Computed values

Calculations on Li3Y3SnS8 (R-3m) with r2SCAN yield a mean Bader atomic volume of lithium of 3.9 Å3, a mean Bader atomic volume of yttrium of 14.2 Å3, a mean Bader atomic volume of tin of 14.5 Å3 and a mean Bader atomic volume of sulfur of 31.5 Å3.
With r2SCAN, we obtain for monoclinic Ge$_3$Se$_2$S (#12) a mean Bader atomic volume of germanium of 17.5 Å3, a mean Bader atomic volume of selenium of 26.0 Å3 and a mean Bader atomic volume of sulfur of 23.7 Å3.
With r2SCAN, we obtain for tetragonal VPdAsO (#129) a mean Bader atomic volume of vanadium of 10.8 Å3, a mean Bader atomic volume of palladium of 15.8 Å3, a mean Bader atomic volume of arsenic of 22.4 Å3 and a mean Bader atomic volume of oxygen of 11.0 Å3.
With r2SCAN, we obtain for Hg$_2$Ru$_2$O$_7$ pyrochlore a mean Bader atomic volume of mercury of 17.4 Å3, a mean Bader atomic volume of ruthenium of 9.7 Å3 and a mean Bader atomic volume of oxygen of 11.3 Å3.
With r2SCAN, we obtain for hexagonal HfZrSnN (#187) a mean Bader atomic volume of hafnium of 14.0 Å3, a mean Bader atomic volume of zirconium of 14.8 Å3, a mean Bader atomic volume of tin of 26.7 Å3 and a mean Bader atomic volume of nitrogen of 12.4 Å3.
Calculations on BiNbO4 (P-1) with r2SCAN yield a mean Bader atomic volume of bismuth of 18.2 Å3, a mean Bader atomic volume of niobium of 9.2 Å3 and a mean Bader atomic volume of oxygen of 13.8 Å3.
With r2SCAN, we obtain for orthorhombic La$_2$HfSe$_5$ (#62) a mean Bader atomic volume of lanthanum of 21.1 Å3, a mean Bader atomic volume of hafnium of 13.5 Å3 and a mean Bader atomic volume of selenium of 28.9 Å3.
With r2SCAN, we obtain for LaPd2GaSi (P4/nmm) a mean Bader atomic volume of lanthanum of 21.1 Å3, a mean Bader atomic volume of palladium of 20.8 Å3, a mean Bader atomic volume of gallium of 16.3 Å3 and a mean Bader atomic volume of silicon of 15.6 Å3.
With r2SCAN, we obtain for orthorhombic SrAgGa$_2$Sn (#44) a mean Bader atomic volume of strontium of 20.2 Å3, a mean Bader atomic volume of silver of 23.6 Å3, a mean Bader atomic volume of gallium of 21.3 Å3 and a mean Bader atomic volume of tin of 30.3 Å3.
With r2SCAN, we obtain for orthorhombic PtInGa$_2$ (#63) a mean Bader atomic volume of platinum of 22.6 Å3, a mean Bader atomic volume of indium of 18.1 Å3 and a mean Bader atomic volume of gallium of 15.8 Å3.
Calculations on AgAsP2Se6 (R-3) with r²SCAN+rVV10 yield a mean Bader atomic volume of silver of 19.4 Å3, a mean Bader atomic volume of arsenic of 17.7 Å3, a mean Bader atomic volume of phosphorus of 15.0 Å3 and a mean Bader atomic volume of selenium of 29.4 Å3.
Calculations on Cr3NiN (P21/m) with r2SCAN yield a mean Bader atomic volume of chromium of 10.6 Å3, a mean Bader atomic volume of nickel of 14.6 Å3 and a mean Bader atomic volume of nitrogen of 9.5 Å3.
Calculations on hexagonal La$_2$Pd$_6$Si$_3$ (#189) with r2SCAN yield a mean Bader atomic volume of lanthanum of 20.4 Å3, a mean Bader atomic volume of palladium of 20.0 Å3 and a mean Bader atomic volume of silicon of 14.9 Å3.
Calculations on spinel Y2CdSe4 (Fd-3m) with r²SCAN+rVV10 yield a mean Bader atomic volume of yttrium of 15.1 Å3, a mean Bader atomic volume of cadmium of 22.5 Å3 and a mean Bader atomic volume of selenium of 36.6 Å3.
Calculations on Ca6PtAg (Amm2) with r2SCAN yield a mean Bader atomic volume of calcium of 23.4 Å3, a mean Bader atomic volume of platinum of 57.2 Å3 and a mean Bader atomic volume of silver of 62.4 Å3.
Calculations on La12SnGe5 (Immm) with r2SCAN yield a mean Bader atomic volume of lanthanum of 29.9 Å3, a mean Bader atomic volume of tin of 47.0 Å3 and a mean Bader atomic volume of germanium of 31.3 Å3.
With r2SCAN, we obtain for orthorhombic Sr$_2$Au$_3$As (#69) a mean Bader atomic volume of strontium of 18.8 Å3, a mean Bader atomic volume of gold of 28.7 Å3 and a mean Bader atomic volume of arsenic of 27.4 Å3.
Calculations on orthorhombic Ce$_5$Ir$_4$ (#62) with r2SCAN yield a mean Bader atomic volume of cerium of 20.0 Å3 and a mean Bader atomic volume of iridium of 26.9 Å3.
With r²SCAN+rVV10, we obtain for hexagonal TlMo$_3$Se$_3$ (#176) a mean Bader atomic volume of thallium of 28.5 Å3, a mean Bader atomic volume of molybdenum of 14.4 Å3 and a mean Bader atomic volume of selenium of 28.3 Å3.
Calculations on hexagonal CaVGe$_3$ (#194) with r2SCAN yield a mean Bader atomic volume of calcium of 13.3 Å3, a mean Bader atomic volume of vanadium of 11.4 Å3 and a mean Bader atomic volume of germanium of 22.8 Å3.
Calculations on triclinic C$_9$H$_{11}$Br$_2$NO$_2$ (#2) with r²SCAN+rVV10 yield a mean Bader atomic volume of carbon of 7.2 Å3, a mean Bader atomic volume of hydrogen of 5.7 Å3, a mean Bader atomic volume of oxygen of 17.2 Å3, a mean Bader atomic volume of nitrogen of 9.8 Å3 and a mean Bader atomic volume of bromine of 32.8 Å3.
With r²SCAN+rVV10, we obtain for orthorhombic SnF$_4$ (#65) a mean Bader atomic volume of tin of 9.7 Å3 and a mean Bader atomic volume of fluorine of 13.3 Å3.
With r2SCAN, we obtain for BaZn3P3 (Pm-3n) a mean Bader atomic volume of barium of 28.2 Å3, a mean Bader atomic volume of zinc of 14.5 Å3 and a mean Bader atomic volume of phosphorus of 26.1 Å3.
With r2SCAN, we obtain for cubic RhPtAuIn (#216) a mean Bader atomic volume of rhodium of 16.2 Å3, a mean Bader atomic volume of platinum of 18.4 Å3, a mean Bader atomic volume of gold of 17.3 Å3 and a mean Bader atomic volume of indium of 14.0 Å3.
Calculations on monoclinic YIn$_2$PuSe$_4$ (#10) with r²SCAN+rVV10 yield a mean Bader atomic volume of yttrium of 15.4 Å3, a mean Bader atomic volume of indium of 29.0 Å3, a mean Bader atomic volume of plutonium of 21.6 Å3 and a mean Bader atomic volume of selenium of 33.6 Å3.
Calculations on orthorhombic Sc$_2$Ni$_3$Si$_5$ (#36) with r2SCAN yield a mean Bader atomic volume of scandium of 10.1 Å3, a mean Bader atomic volume of nickel of 14.1 Å3 and a mean Bader atomic volume of silicon of 14.8 Å3.
With r2SCAN, we obtain for orthorhombic Mg$_2$ScO$_2$(BO$_3$) (#55) a mean Bader atomic volume of magnesium of 4.6 Å3, a mean Bader atomic volume of scandium of 8.2 Å3, a mean Bader atomic volume of boron of 1.6 Å3 and a mean Bader atomic volume of oxygen of 14.2 Å3.
Calculations on EuPdGe (P21/c) with r2SCAN yield a mean Bader atomic volume of europium of 20.4 Å3, a mean Bader atomic volume of palladium of 23.2 Å3 and a mean Bader atomic volume of germanium of 22.2 Å3.
With r2SCAN, we obtain for BaCa8 (I4/mmm) a mean Bader atomic volume of barium of 43.0 Å3 and a mean Bader atomic volume of calcium of 43.5 Å3.
With r²SCAN+rVV10, we obtain for CsRb2Ge2Br7 (C2/m) a mean Bader atomic volume of cesium of 39.1 Å3, a mean Bader atomic volume of rubidium of 30.5 Å3, a mean Bader atomic volume of germanium of 16.9 Å3 and a mean Bader atomic volume of bromine of 39.4 Å3.
Calculations on La3Tc2O10 (C2/m) with r2SCAN yield a mean Bader atomic volume of lanthanum of 17.9 Å3, a mean Bader atomic volume of technetium of 9.0 Å3 and a mean Bader atomic volume of oxygen of 12.7 Å3.
Calculations on La3SiSb (Cmmm) with r²SCAN+rVV10 yield a mean Bader atomic volume of lanthanum of 27.3 Å3, a mean Bader atomic volume of silicon of 33.1 Å3 and a mean Bader atomic volume of antimony of 38.7 Å3.